Simulation summary

At the transition-state theory on optB88-vdW//r2SCAN+rVV10 level, the reaction [C5H7O2]* + MoCp2H2 → H* + [C5H7O2]MoH(C5H5)2 (MoCp2H2 = bis(cyclopentadienyl)dihydridomolybdenum) at a full inhibitor layer of acetylacetone (enol) (bound by Hacac + OH* → C5H7O2* + H2O; 3.6 per nm²) on a-Al2O3 (7.2 OH/nm²) (in-plane cell area 1.11 nm², pressure of the gas 10 Pa) (remark: not checked against measurements; from a constrained structure, not a true saddle; one patch of a glass that a learned potential made; the final products' energy is unknown; the slab has a lower form; with estimated vibrations) shows a log₁₀ of the net reaction rate per surface site (s⁻¹) at 150 °C, side reactions ignored of -94.9, a log₁₀ of the net reaction rate per surface site (s⁻¹) at 250 °C, side reactions ignored of -76.9 and a log₁₀ of the net reaction rate per surface site (s⁻¹) at 350 °C, side reactions ignored of -64.7.
According to transition-state theory on rev-vdW-DF2//r2SCAN+rVV10, the reaction HfCl4 → HfCl3* + Cl* at a full inhibitor layer of aniline (bound by aniline → C6H6N* + H*; 4.5 per nm²), less one molecule per cell, on bare TiSi2 (C54) (001) (in-plane cell area 1.57 nm², pressure of the gas 10 Pa) (remark: not checked against measurements; from a constrained structure, not a true saddle; the inhibitors move aside, over an unknown barrier; the product can fall back, so it assumes a further step that takes 1 s; the slab has a lower form; the top may be a constrained point on the way into the layer; with estimated vibrations) has a log₁₀ of the net reaction rate per surface site (s⁻¹) at 150 °C, side reactions ignored of -9.6, a log₁₀ of the net reaction rate per surface site (s⁻¹) at 250 °C, side reactions ignored of -10.4 and a log₁₀ of the net reaction rate per surface site (s⁻¹) at 350 °C, side reactions ignored of -10.9.
At the transition-state theory on r2SCAN+rVV10 level, the reaction C4H12NSi* + H2O → C4H13NSi + OH* at a full inhibitor layer of bis(dimethylamino)dimethylsilane (bound by SiMe2(NMe2)2 → SiC4H12N* + C2H6N*; 1.3 per nm²) on clean (110) surface of tungsten (in-plane cell area 1.48 nm², pressure of the gas 10 Pa) (remark: this method missed its lab check on layers' densities and losses; the adsorbed product is no minimum; the loss may only thin the layer; the products lie above the transition state; with estimated vibrations) shows a log₁₀ of the net reaction rate per surface site (s⁻¹) at 150 °C, side reactions ignored of -16.3, a log₁₀ of the net reaction rate per surface site (s⁻¹) at 250 °C, side reactions ignored of -9.3, a log₁₀ of the net reaction rate per surface site (s⁻¹) at 350 °C, side reactions ignored of -4.7 and a log₁₀ of the net reaction rate per surface site (s⁻¹) at 450 °C, side reactions ignored of -1.4.
According to transition-state theory on optB88-vdW//r2SCAN+rVV10, the reaction O-H* + Ru(tmm)(CO)3 → O-Ru(CO)3(tmm·H)* (Ru(tmm)(CO)3 = tricarbonyl(trimethylenemethane)ruthenium) at a full inhibitor layer of (dimethylamino)trimethylsilane (bound by SiMe3(NMe2) + H* → SiC3H9* + C2H7N; 3.0 per nm²) on hydroxylated ZrO2(-111) in the monoclinic phase, with 4.5 bridging OH/nm² (in-plane cell area 1.33 nm², pressure of the gas 10 Pa) (remark: not checked against measurements; from a constrained structure, not a true saddle; the final products' energy is unknown; with estimated vibrations) has a log₁₀ of the net reaction rate per surface site (s⁻¹) at 150 °C, side reactions ignored of -44.6, a log₁₀ of the net reaction rate per surface site (s⁻¹) at 250 °C, side reactions ignored of -36.2 and a log₁₀ of the net reaction rate per surface site (s⁻¹) at 350 °C, side reactions ignored of -30.4.
According to transition-state theory on rev-vdW-DF2//r2SCAN+rVV10, the reaction Mo(MeCp)(CO)2(NO) → Mo(MeCp)(CO)(NO)* + CO (Mo(MeCp)(CO)2(NO) = dicarbonyl(methylcyclopentadienyl)(nitrosyl)molybdenum) on β-Si3N4(0001) surface terminated with 6.0 OH nm⁻² and 6.0 NH nm⁻² (in-plane cell area 1.50 nm², pressure of the gas 10 Pa) (remark: this method missed its lab check on sticking probabilities; a lower path may exist; the slab has a lower form; with estimated vibrations) has a log₁₀ of the net reaction rate per surface site (s⁻¹) at 150 °C, side reactions ignored of -13.2, a log₁₀ of the net reaction rate per surface site (s⁻¹) at 250 °C, side reactions ignored of -10.9, a log₁₀ of the net reaction rate per surface site (s⁻¹) at 350 °C, side reactions ignored of -9.3 and a log₁₀ of the net reaction rate per surface site (s⁻¹) at 450 °C, side reactions ignored of -8.2.
According to transition-state theory on ωB97M-V//r2SCAN+rVV10, the reaction O-H* + Zr(NMe2)4 → O-Zr(NMe2)3* + HNMe2 (with further changes of bonds; Zr(NMe2)4 = tetrakis(dimethylamido)zirconium) on a-SiO2 (4.1 OH/nm²) (in-plane cell area 1.45 nm², pressure of the gas 10 Pa) (remark: r2SCAN+rVV10 missed its lab check on sticking probabilities; an upper limit; no saddle was found; one patch of a glass that a learned potential made; other bonds change too; the slab has a lower form) has a log₁₀ of the net reaction rate per surface site (s⁻¹) at 150 °C, side reactions ignored of 4.2, a log₁₀ of the net reaction rate per surface site (s⁻¹) at 250 °C, side reactions ignored of 4.1, a log₁₀ of the net reaction rate per surface site (s⁻¹) at 350 °C, side reactions ignored of 4.1 and a log₁₀ of the net reaction rate per surface site (s⁻¹) at 450 °C, side reactions ignored of 4.1.
According to transition-state theory on r2SCAN+rVV10, the reaction [C5H4N]* + HfI4 → I* + [C5H4N]HfI3* at a full inhibitor layer of pyridine (bound by pyridine → C5H4N* + ½ H2; 4.7 per nm²) on clean (111) surface of copper (in-plane cell area 1.48 nm², pressure of the gas 10 Pa) (remark: not checked against measurements; a higher saddle may lie on the way; a surface atom is drawn up, over an unknown barrier; from a constrained structure, not a true saddle; the product can fall back, so it assumes a further step that takes 1 s; with estimated vibrations) has a log₁₀ of the net reaction rate per surface site (s⁻¹) at 150 °C, side reactions ignored of -25.7, a log₁₀ of the net reaction rate per surface site (s⁻¹) at 250 °C, side reactions ignored of -23.3 and a log₁₀ of the net reaction rate per surface site (s⁻¹) at 350 °C, side reactions ignored of -21.7.
According to transition-state theory on rev-vdW-DF2//r2SCAN+rVV10, the reaction [C5H6O2]H* + Hf(MeCp)2Me(OMe) → [C5H6O2]Hf(MeCp)2(OMe)* + CH4 (Hf(MeCp)2Me(OMe) = methoxo(methyl)bis(methylcyclopentadienyl)hafnium) at a full inhibitor layer of acetylacetone (enol) (bound by Hacac → C5H7O2* + ½ H2; 2.5 per nm²) on bare Ru(0001) (1.57 nm² cell, gas at 10 Pa) (remark: not checked against measurements; with estimated vibrations) has a log₁₀ of the net reaction rate per surface site (s⁻¹) at 150 °C, side reactions ignored of -8.4, a log₁₀ of the net reaction rate per surface site (s⁻¹) at 250 °C, side reactions ignored of -7.6 and a log₁₀ of the net reaction rate per surface site (s⁻¹) at 350 °C, side reactions ignored of -7.1.
According to transition-state theory on optB88-vdW//r2SCAN+rVV10, the reaction Si-H* + Ru(cymene)(chd) → Si-Ru(cymene)(chd·H)* (Ru(cymene)(chd) = (1,3-cyclohexadiene)(p-cymene)ruthenium) on Si(100)-(2×1), with one H on each dimer atom (1.18 nm² cell, gas at 10 Pa) (remark: r2SCAN+rVV10 missed its lab check on sticking probabilities; a lower path may exist; crowded by its periodic images; the path runs on past a lower product; the product can fall back, so it assumes a further step that takes 1 s; the saddle covers only part of the step; with estimated vibrations) has a log₁₀ of the net reaction rate per surface site (s⁻¹) at 150 °C, side reactions ignored of -6.2, a log₁₀ of the net reaction rate per surface site (s⁻¹) at 250 °C, side reactions ignored of -5.8, a log₁₀ of the net reaction rate per surface site (s⁻¹) at 350 °C, side reactions ignored of -7.1 and a log₁₀ of the net reaction rate per surface site (s⁻¹) at 450 °C, side reactions ignored of -8.0.
At the transition-state theory on rev-vdW-DF2//r2SCAN+rVV10 level, the reaction Ru(tmm)(CO)3 → Ru(tmm)(CO)2* + CO (Ru(tmm)(CO)3 = tricarbonyl(trimethylenemethane)ruthenium) at a full inhibitor layer of trimethoxy(propyl)silane (bound by Si(nPr)(OMe)3 + H* → SiC5H13O2* + CH4O; 2.0 per nm²), less one molecule per cell, on a-TiO2 (4.1 OH/nm²) (in-plane cell area 1.46 nm², pressure of the gas 10 Pa) (remark: not checked against measurements; an unconfirmed saddle; one patch of a glass that a learned potential made; with estimated vibrations) shows a log₁₀ of the net reaction rate per surface site (s⁻¹) at 150 °C, side reactions ignored of -17.7, a log₁₀ of the net reaction rate per surface site (s⁻¹) at 250 °C, side reactions ignored of -14.5 and a log₁₀ of the net reaction rate per surface site (s⁻¹) at 350 °C, side reactions ignored of -12.3.
According to transition-state theory on optB88-vdW//r2SCAN+rVV10, the reaction Mo(cht)(CO)3 → C10H7MoO3* + H* (by C-H scission, on the surface's metal atoms; Mo(cht)(CO)3 = tricarbonyl(cycloheptatriene)molybdenum) at a full inhibitor layer of acetic acid (bound by AcOH → C2H3O2* + ½ H2; 5.6 per nm²) on clean TiN (100) facet (in-plane cell area 1.78 nm², pressure of the gas 10 Pa) (remark: not checked against measurements; from a constrained structure, not a true saddle; the final products' energy is unknown; with estimated vibrations) has a log₁₀ of the net reaction rate per surface site (s⁻¹) at 150 °C, side reactions ignored of -41.9, a log₁₀ of the net reaction rate per surface site (s⁻¹) at 250 °C, side reactions ignored of -34.6 and a log₁₀ of the net reaction rate per surface site (s⁻¹) at 350 °C, side reactions ignored of -29.5.
At the transition-state theory on optB88-vdW//r2SCAN+rVV10 level, the reaction O-H* + HfCp2Cl2 → O-Hf(C5H5)Cl2* + CpH (HfCp2Cl2 = dichlorobis(cyclopentadienyl)hafnium) on amorphous MoO3 with 4.1 OH per nm² (a model of molybdenum's native oxide) (1.46 nm² cell, gas at 10 Pa) (remark: r2SCAN+rVV10 missed its lab check on sticking probabilities; an upper limit; from a constrained structure, not a true saddle; includes a surface proton's move; one patch of a glass that a learned potential made; with estimated vibrations) shows a log₁₀ of the net reaction rate per surface site (s⁻¹) at 150 °C, side reactions ignored of -0.3, a log₁₀ of the net reaction rate per surface site (s⁻¹) at 250 °C, side reactions ignored of -0.6, a log₁₀ of the net reaction rate per surface site (s⁻¹) at 350 °C, side reactions ignored of -0.7 and a log₁₀ of the net reaction rate per surface site (s⁻¹) at 450 °C, side reactions ignored of -0.8.
According to transition-state theory on ωB97M-V//r2SCAN+rVV10, the reaction HfCl4 → HfCl4* (between the inhibitors) at a full inhibitor layer of (dimethylamino)trimethylsilane (bound by SiMe3(NMe2) + H* → SiC3H9* + C2H7N; 3.4 per nm²), less one molecule per cell, on amorphous InGaZnO4 with 6.9 OH per nm² (1.16 nm² cell, gas at 10 Pa) (remark: not checked against measurements; from a constrained structure, not a true saddle; one patch of a glass that a learned potential made; the slab has a lower form; the top may be a constrained point on the way into the layer; with estimated vibrations) has a log₁₀ of the net reaction rate per surface site (s⁻¹) at 150 °C, side reactions ignored of 2.1, a log₁₀ of the net reaction rate per surface site (s⁻¹) at 250 °C, side reactions ignored of 1.6 and a log₁₀ of the net reaction rate per surface site (s⁻¹) at 350 °C, side reactions ignored of 1.3.
According to transition-state theory on ωB97M-V//r2SCAN+rVV10, the reaction Ru(tmm)(CO)3 → Ru(tmm)(CO)2* + CO (Ru(tmm)(CO)3 = tricarbonyl(trimethylenemethane)ruthenium) at a full inhibitor layer of bis(dimethylamino)dimethylsilane (bound by SiMe2(NMe2)2 + H* → SiC4H12N* + C2H7N; 1.7 per nm²), less one molecule per cell, on a-HfO2 (6.7 OH/nm²) (in-plane cell area 1.19 nm², pressure of the gas 10 Pa) (remark: not checked against measurements; a spectator ligand has slipped on or left its metal; one patch of a glass that a learned potential made; with estimated vibrations) has a log₁₀ of the net reaction rate per surface site (s⁻¹) at 150 °C, side reactions ignored of -9.5, a log₁₀ of the net reaction rate per surface site (s⁻¹) at 250 °C, side reactions ignored of -7.7 and a log₁₀ of the net reaction rate per surface site (s⁻¹) at 350 °C, side reactions ignored of -6.4.
At the transition-state theory on rev-vdW-DF2//r2SCAN+rVV10 level, the reaction Ru(tmm)(CO)3 → Ru(tmm)(CO)2* + CO (Ru(tmm)(CO)3 = tricarbonyl(trimethylenemethane)ruthenium) at a full inhibitor layer of (dimethylamino)trimethylsilane (bound by SiMe3(NMe2) + H* → SiC3H9* + C2H7N; 2.5 per nm²) on disordered RuO2 on Ru(0001) with an OH density of 3.8 nm⁻² (ruthenium native-oxide model) (in-plane cell area 1.57 nm², pressure of the gas 10 Pa) (remark: not checked against measurements; a surface atom is drawn up, over an unknown barrier; from a constrained structure, not a true saddle; its electronic state is in doubt; one patch of a glass that a learned potential made; the true top may be higher; with estimated vibrations) shows a log₁₀ of the net reaction rate per surface site (s⁻¹) at 150 °C, side reactions ignored of -23.8, a log₁₀ of the net reaction rate per surface site (s⁻¹) at 250 °C, side reactions ignored of -19.5 and a log₁₀ of the net reaction rate per surface site (s⁻¹) at 350 °C, side reactions ignored of -16.5.
At the transition-state theory on rev-vdW-DF2//r2SCAN+rVV10 level, the reaction Mo(NtBu)2(NMe2)2 → Mo(NtBu)(NMe2)2* + NtBu* (Mo(NtBu)2(NMe2)2 = bis(tert-butylimido)bis(dimethylamido)molybdenum) at a full inhibitor layer of 3-hexyne (bound by hexyne → C6H9* + ½ H2; 3.3 per nm²) on clean (110) surface of molybdenum (in-plane cell area 1.54 nm², pressure of the gas 10 Pa) (remark: not checked against measurements; from a constrained structure, not a true saddle; its electronic state is in doubt; the final products' energy is unknown; with estimated vibrations) shows a log₁₀ of the net reaction rate per surface site (s⁻¹) at 150 °C, side reactions ignored of -74.3, a log₁₀ of the net reaction rate per surface site (s⁻¹) at 250 °C, side reactions ignored of -61.3 and a log₁₀ of the net reaction rate per surface site (s⁻¹) at 350 °C, side reactions ignored of -52.5.
According to transition-state theory on HSE06-D3(BJ)//r2SCAN+rVV10, the reaction O-H* + MoO2(acac)2 → O-MoO2(acac)* + Hacac (MoO2(acac)2 = bis(acetylacetonato)dioxomolybdenum) on amorphous Ta2O5 with 4.7 OH per nm² (1.27 nm² cell, gas at 10 Pa) (remark: r2SCAN+rVV10 missed its lab check on sticking probabilities; a higher saddle may lie on the way; a lower path may exist; one patch of a glass that a learned potential made; the slab has a lower form) has a log₁₀ of the net reaction rate per surface site (s⁻¹) at 150 °C, side reactions ignored of 4.2, a log₁₀ of the net reaction rate per surface site (s⁻¹) at 250 °C, side reactions ignored of 4.1, a log₁₀ of the net reaction rate per surface site (s⁻¹) at 350 °C, side reactions ignored of 4.1 and a log₁₀ of the net reaction rate per surface site (s⁻¹) at 450 °C, side reactions ignored of 4.0.
At the transition-state theory on r2SCAN+rVV10 level, the reaction C3H9Si* + H2 → C3H10Si + H* at a full inhibitor layer of (dimethylamino)trimethylsilane (bound by SiMe3(NMe2) + H* → SiC3H9* + C2H7N; 2.7 per nm²) on amorphous WO3 surface bearing 4.1 OH groups per square nanometer, a model of the native oxide on W metal (in-plane cell area 1.46 nm², pressure of the gas 10 Pa) (remark: this method missed its lab check on layers' densities and losses; a higher saddle may lie on the way; one patch of a glass that a learned potential made; the loss may only thin the layer) shows a log₁₀ of the net reaction rate per surface site (s⁻¹) at 150 °C, side reactions ignored of -24.4, a log₁₀ of the net reaction rate per surface site (s⁻¹) at 250 °C, side reactions ignored of -19.2, a log₁₀ of the net reaction rate per surface site (s⁻¹) at 350 °C, side reactions ignored of -15.6 and a log₁₀ of the net reaction rate per surface site (s⁻¹) at 450 °C, side reactions ignored of -13.0.